Simulation summary

PET-OMat-S (machine-learned potential) predicts that ScPtZn in I4mm, #107 (remark: without LO-TO splitting) has a maximum zone-center phonon frequency (no LO-TO splitting) of 266 cm-1. AM05 gives CsK2Au3Bi2 in R-3m, #166 a V/N of 32 Å^3/atom.